With r2SCAN meta-GGA, we obtain for an O atom (bonded to 3 In and 1 Ga; 2.55 Å from the defect) at interstitial H (charge -1; as H on metal; nearest metals In at 1.8 Å, In at 2.1 Å, In at 2.3 Å, In at 2.8 Å and In at 3.5 Å) in a-InGaO (In:Ga = 3:1) (remark: such values missed their lab check; a learned potential made the glass; usually not the lowest form at this charge) a quadrupole coupling C_Q of ¹⁷O of 2.48 MHz and a field-gradient asymmetry η of 0.37.
With r2SCAN+rVV10, we obtain for the etch step *Ga + *AsH + HF(g) + H2O(g) → *Ga-F + *AsH-H + H2O(g) (HF splitting its H-F bond over Ga and AsH, with H2O as the proton's relay) on GaAs(100)-(2×2) terminated by As dimers each carrying one H (surface unit cell of 1.28 nm²) a zero-point correction to the activation barrier (from the adsorbed state) of -0.10 eV, a zero-point correction to the transition-state energy (relative to the separated reactants) of 0.05 eV, a zero-point correction to the co-adsorption energy of both molecules before reaction of 0.15 eV and a zero-point correction to the reaction energy (from the separated reactants to the separated products) of -0.02 eV.
Calculations on interstitial P in MgZnSe2 in P-4m2 (an ordered alloy, with the pure elements as reservoirs) with r2SCAN+rVV10 with HSE06 band edges (remark: a lower state may be missing; not checked against measurements) yield a formation energy with Fermi level in mid gap of 2.81 eV and a most stable charge with Fermi level in mid gap of 0.00 e.
With RPBE, we obtain for Pt at the Σ5 (210)[001] symmetric tilt grain boundary in fcc Rh (one solute atom per 0.81 nm²) (remark: the same calculation in r2SCAN missed its lab check) a segregation energy from a substitutional site in bulk Rh (negative if bound) (most stable site) of -0.25 eV.
With harmonic transition-state theory on optB88-vdW//rev-vdW-DF2, we obtain for the reaction Ru(CH2CHCHCH2)(PhEt)* → Ru(CH2CHCHCH2)* + PhEt* on Ru(0001) precovered with 3.8 NH per nm² (1.59 nm² cell, PhEt: ethylbenzene) (remark: the same calculation in rev-vdW-DF2 missed its lab check on clean surfaces' barriers; a bond is so stretched that an adsorbate may be little more than its pieces; may be too fast, as any rise to the separated fragments isn't counted) a log10 of the forward rate constant in s⁻¹ (200 °C) of 9.8, a log10 of the forward rate constant in s⁻¹ (300 °C) of 10.3 and a log10 of the forward rate constant in s⁻¹ (400 °C) of 10.6.
Calculations on a surface O atom (bonded to Hf, and to Ta of the adsorbate; 0.1 Å below the adsorbate-free surface's top heavy atom) beside the adsorbed product of the step O-H* + TaCl5 → O-TaCl4* + HCl on amorphous HfO2 with 6.7 OH per nm² (coverage 0.84 per nm²) with PBEsol ΔSCF on r2SCAN+rVV10 geometries (remark: its lab check passed, but had no case like this; one small patch, and a learned potential made the glass; the product may have lower forms) yield a core-level O 1s binding energy (from the vacuum level of the adsorbate-free surface, calibrated to one measured line) of 535.21 eV and a core-level O 1s binding-energy shift (relative to the substrate's own line) of 0.70 eV.
Calculations on those unreacted O-H bonds that were held in place (7 per cell) around the step O-HfCl3* + H2O → O-HfCl2(OH)* + HCl (earlier: HfCl4 binds at O-H and loses Cl as HCl) on hydroxylated h-La₂O₃(0001) (10.0 OH nm⁻²) (1.2 nm² supercell) with finite-field PBEsol (remark: not checked against measurements; one of several forms of this termination; the product may have lower forms; each bond is taken as a local mode) yield a summed infrared intensity of their stretches (after the step, field normal to the surface) of 87 km/mol.
Calculations on an O atom (bonded to 1 In and 3 Zn at 1.93 to 2.48 Å) in amorphous mixed oxide of indium, gallium and zinc in the atomic proportions 2:1:3 (non-defective cell, melt-quench realization 6) with r2SCAN with semicore states (remark: such values missed their lab check; a learned potential made the glass; the sign means little, as η is near 1) yield a quadrupole coupling C_Q of ¹⁷O of 2.55 MHz.
With harmonic transition-state theory on RPBE//rev-vdW-DF2, we obtain for the reaction Ir(EtCp)(cod)* → Ir(cod)* + (EtCp)* on Ir(211) precovered with 5.5 H per nm² (1.82 nm² cell, cod: 1,5-cyclooctadiene) (remark: the barrier may be far too high, as the path may not begin at the reactant's lowest pose; any barrier to entering the layer is left out; DFT didn't follow the whole path; may be too fast, as any rise to the separated fragments isn't counted) a log10 of the reaction probability per collision from the gas (300 °C, if the layer doesn't block it) of -17.6.
Calculations on a Hf atom (bonded to 4 O at 2.00 to 2.17 Å, 1 H at 2.24 Å and 1 Ti at 2.96 Å; bonded to the added H; 2.8 Å into the orthorhombic Hf0.5Zr0.5O2 from the electrode's outer plane that the polarization points away from) at interstitial H (1.8 Å into the orthorhombic Hf0.5Zr0.5O2 from the electrode's outer plane that the polarization points away from) in a stack of orthorhombic Hf0.5Zr0.5O2 between TiN(111) electrodes with r2SCAN meta-GGA (remark: one small model of the interface; the stack's own moments are left out) yield a Bader charge of Hf (ground state) of 1.96 e and a gain of electrons on the atom with a core hole (in the bands within about 1 eV of the Fermi level) of 0.39.
Calculations on Sn-doped MgZnO₂ (Pmc2₁), 12.5% Sn_Mg, 2.6×10²¹ cm⁻³ (ordered alloy, periodically repeated neutral dopants, lattice constants fixed at the undoped r2SCAN values, no SOC) with LAK on r2SCAN geometries (remark: not checked against measurements; the host is distorted throughout the cell) yield a shift on doping of the lowest level into which the valence band edge splits of -0.266 eV, a spectral weight of the lowest level into which the valence band edge splits of 39 %, a shift on doping of the second-lowest level into which the valence band edge splits of 0.119 eV and a spectral weight of the second-lowest level into which the valence band edge splits of 42 %.
Calculations on the reaction O-Zr(NEtMe)3* + H2O → O-Zr(NEtMe)2(OH)* + HNEtMe (co-reactant's ligand exchange; following O-H* + Zr(NEtMe)4 → O-Zr(NEtMe)3* + HNEtMe; the grafted Zr is bonded to one O and one OH of the surface) on amorphous Ta₂O₅ surface bearing 4.7 OH groups per nm² (surface cell area 1.27 nm²) with HSE06-D3(BJ)//r2SCAN+rVV10 (remark: r2SCAN+rVV10 missed its lab check on barriers; a barrierless path may exist; a higher saddle may lie on the way; a lower path may exist; one patch of a glass that a learned potential made; other bonds change too; the saddle covers only a later part of the step; the saddle covers only part of the step) yield a reverse barrier (from the adsorbed products) of 0.16 eV.
Calculations on a Zn atom (neighbours O at 1.93, 1.94, 1.97 and 2.09 Å; nearest metal Zn at 2.97 Å; 2.36 Å from the defect) at interstitial H (charge +1; as a hydroxyl; nearest metals Zn at 2.4 Å, Zn at 2.6 Å, Zn at 2.6 Å, Zn at 2.8 Å and Zn at 2.9 Å) in a-InZnO (In:Zn = 1:5) with HSE06 ΔSCF on r2SCAN geometries (remark: not checked against measurements; a learned potential made the glass; includes a lasting rearrangement of the glass; without the cell's charged background, about 0.2 eV higher per unit of positive charge) yield a core-level Zn 2p binding-energy shift (relative to its element's mean in the defect-free film) of 0.08 eV.
With HSE06-D3//r2SCAN+rVV10, we obtain for SiH₂I₂/Cl/Si₀.₅Ge₀.₅(100)-(2×1) with 1 ML Cl, i.e. one Cl per surface dimer atom (coverage 0.82 × 10¹⁴ cm⁻², molecular state) (remark: not checked against measurements; one random arrangement of the alloy; at best metastable, as a reacted form is lower in r2SCAN+rVV10) an adsorption energy (negative if bound) of -0.47 eV.
Calculations on a Ga atom (with a share of the trapped electrons; neighbours O at 1.83, 1.84 and 1.93 Å; nearest metal Ga at 2.35 Å; 1.66 Å from the defect) at an O vacancy holding one H (charge -1; as H on metal; the missing O was bonded to 3 Ga; nearest metals Ga at 1.7 Å, Ga at 2.0 Å, Ga at 2.2 Å, Ga at 3.0 Å and Zn at 3.3 Å) in a-InGaZnO₄ (cooling rate 3 K/ps) with r2SCAN ΔSCF (remark: not checked against measurements; a learned potential made the glass; metals trap two of the electrons, and in HSE06 such forms are almost never as stable as charge +1; without the cell's charged background, about 0.2 eV higher per unit of positive charge) yield a core-level Ga 2p binding-energy shift (relative to its element's mean in the defect-free film) of -0.46 eV.
Calculations on the reaction H2* → 2 H* on Si-terminated tetragonal WSi2(112) precovered with 14.5 Si per nm² (1.24 nm² surface supercell) with harmonic transition-state theory on r2SCAN+rVV10//rev-vdW-DF2 (remark: the same calculation in rev-vdW-DF2 missed its lab check on clean surfaces' barriers; the surface itself rearranges; the layer rearranges into a lower form than its reference; the search may have missed a lower arrangement of the layer) yield a log10 of the reaction probability per collision from the gas (300 °C) of -3.9.